Computed values

1. gamma-GaSe [R3m], sheet, 4 layers: HSE06@PBE (remark: doubtful) electron affinity (EA) 3.8 eV; vs lab value: GaSe (phase not stated): electron affinity = 3.35 eV
2. CdI2, Tl substitutional on Cd (TlCd) in a sheet, 1 in 12: rSCAN electron affinity (EA) 5.9 eV
3. (010)-oriented ordered In0.75Al0.25P0.5As0.5 surface [Cm], 4.1 Å film: GGA-PBEsol electron affinity (EA) 3.7 eV
4. (001)-oriented GeSiN2O surface [P21], 4.8 Å film: LDA electron affinity (EA) 4.3 eV
5. (11-20)-oriented ordered In0.6Al0.4As0.2Sb0.8 surface [R3m], 8.9 Å film: r²SCAN electron affinity (EA) 4.0 eV
6. bulk Janus 3R-MoSSe, sheet, 1 layer: LDA (remark: doubtful) electron affinity (EA) 4.5 eV
7. ε-GaTe, sheet, 3 layers: r2SCAN+D4 electron affinity (EA) 4.0 eV
8. (010)-oriented Ga2InP3 surface [Imm2], 11.8 Å film: GGA-PBE electron affinity (EA) 4.4 eV
9. SnBiSbS4 [R3m], sheet, 2 layers: rev-vdW-DF2 (remark: doubtful) electron affinity (EA) 5.5 eV
10. Ga3In3S3Te2Se, sheet: LDA (remark: doubtful) electron affinity (EA) 3.8 eV
11. (100)-oriented ordered Zr0.5Hf0.5Se2 surface [I-4m2], 5.3 Å film: GGA-PBEsol electron affinity (EA) 5.1 eV
12. AuI [P42/ncm], sheet, 1 layer: r2SCAN+rVV10 electron affinity (EA) 3.2 eV
13. Al4TeSeS2, neutral S vacancy (site 2 of 2) in a sheet, 32-atom cell: r²SCAN (remark: doubtful) electron affinity (EA) 4.3 eV
14. (110)-oriented LiI surface [Fm-3m], 8.4 Å film: GGA-PBEsol electron affinity (EA) 2.1 eV; vs lab value: LiI (Fm-3m): electron affinity = 1.4 eV
15. SrPbTe2 [R-3m], (11-20) surface, 9.4 Å film: GGA-PBEsol electron affinity (EA) 3.1 eV
16. (11-20)-oriented Si2CGe surface [P3m1], 6.8 Å film: GGA-PBE electron affinity (EA) 4.4 eV
17. 1T-HfS2 [P-3m1], sheet, 4 layers: HSE06@PBE electron affinity (EA) 4.9 eV
18. (010)-oriented ordered Mg0.25Cd0.75S0.5Se0.5 surface [Cm], 8.4 Å film: GGA-PBEsol electron affinity (EA) 4.2 eV
19. Ga2SeS [P-3m1], sheet, 4 layers: r2SCAN+rVV10 electron affinity (EA) 3.8 eV
20. AlLiF4, (110) film, about 9 Å thick, with H for the outermost F: GGA-PBE electron affinity (EA) 1.9 eV
21. chalcopyrite CdSnAs2 [I-42d], (110) surface, 8.6 Å film: PBE+D3 electron affinity (EA) 4.1 eV; vs lab value: CdSnAs2 (I-42d): electron affinity = 4.9 eV
22. (10-10)-oriented WZ AlAs surface, 6.9 Å film: LDA electron affinity (EA) 3.9 eV; vs lab value: AlAs (F-43m): electron affinity = 3.5 eV (300 K)
23. (010)-oriented ordered Cd0.75Zn0.25S0.5Se0.5 surface [Cm], 8.3 Å film: LDA electron affinity (EA) 4.2 eV
24. CsSc3Au2Te6 [C2/m], (110) surface, 4.0 Å film: LDA electron affinity (EA) 4.4 eV